Calculated properties

* m-ZrO₂ (space group P21/c) with substitutional Gd at 6.25% and Sc at 6.25% of cation sites plus charge-compensating vacancies at 3.12% of O sites, stress-free, Zr₂₈Gd₂Sc₂O₆₂ SQS supercell, one configuration: r²SCAN+rVV10 (remark: not checked against measurements) shortest edge of the pseudocubic cell 5.171 Å, middle edge of the pseudocubic cell 5.212 Å, longest edge of the pseudocubic cell 5.319 Å
* La-doped antipolar orthorhombic Pbca HfO₂ with 6.25% La on the cation sites and 1.56% charge-compensating O vacancies on the O sites, stress-free, Hf₃₀La₂O₆₃ SQS supercell, one configuration: PBEsol (remark: not checked against measurements) shortest edge of the pseudocubic cell 5.020 Å, middle edge of the pseudocubic cell 5.091 Å, longest edge of the pseudocubic cell 5.247 Å
* antipolar Pbca-Hf₀.₅Zr₀.₅O₂ with 12.5% of the host cations replaced by lanthanum and 12.5% by niobium, stress-free, Hf₁₂Zr₁₂La₄Nb₄O₆₄ SQS supercell, one configuration: r²SCAN+rVV10 (remark: not checked against measurements) shortest edge of the pseudocubic cell 5.079 Å, middle edge of the pseudocubic cell 5.132 Å, longest edge of the pseudocubic cell 5.280 Å
* Ce-doped monoclinic HfO₂ (P21/c) with 6.25% of cation sites substituted, in-plane lattice fixed to the polar phase's (111) plane at +3% biaxial strain, most stable orientation of this phase, one Hf₃₀Ce₂O₆₄ special quasirandom structure: PBEsol (remark: not checked against measurements) shortest edge of the pseudocubic cell 4.984 Å, middle edge of the pseudocubic cell 5.145 Å, longest edge of the pseudocubic cell 5.345 Å
* tetragonal (P42/nmc) Hf0.5Zr0.5O2 with Ga on 12.5% of the cation sites and compensating vacancies on 3.12% of the O sites, clamped to the polar phase's (111) plane at +2% biaxial strain, in its own lowest orientation, one quasi-random Hf14Zr14Ga4O62 cell: LDA (remark: not checked against measurements; the tetragonal cell is distorted, and is tetragonal only on average) shortest edge of the pseudocubic cell 5.041 Å, middle edge of the pseudocubic cell 5.045 Å, longest edge of the pseudocubic cell 5.160 Å
* monoclinic (P21/c) Hf0.5Zr0.5O2 with Y on 12.5% of the cation sites, Ce on 6.25% of the cation sites and compensating vacancies on 3.12% of the O sites, stress-free, one quasi-random Hf13Zr13Y4Ce2O62 cell: PBEsol (remark: the monoclinic phase is strongly distorted) shortest edge of the pseudocubic cell 5.194 Å, middle edge of the pseudocubic cell 5.200 Å, longest edge of the pseudocubic cell 5.351 Å
* tetragonal (P42/nmc) Hf₀.₅Zr₀.₅O₂:Sc with Sc at a cation-site fraction of 6.25% and compensating V_O at an O-site fraction of 1.56%, in-plane lattice fixed to the polar phase's (111) plane at -1% biaxial strain, most stable orientation of this phase, one Hf₁₅Zr₁₅Sc₂O₆₃ special quasirandom structure: r²SCAN+rVV10 (remark: not checked against measurements) shortest edge of the pseudocubic cell 5.062 Å, middle edge of the pseudocubic cell 5.066 Å, longest edge of the pseudocubic cell 5.165 Å
* (Y, Ti)-codoped Hf₀.₅Zr₀.₅O₂ in the antipolar Pbca structure (12.5% and 6.25% cation substitution, respectively, with compensating vacancies at 3.12% of O sites), stress-free, Hf₁₃Zr₁₃Y₄Ti₂O₆₂ SQS supercell, one configuration: LDA (remark: not checked against measurements) shortest edge of the pseudocubic cell 5.004 Å, middle edge of the pseudocubic cell 5.060 Å, longest edge of the pseudocubic cell 5.191 Å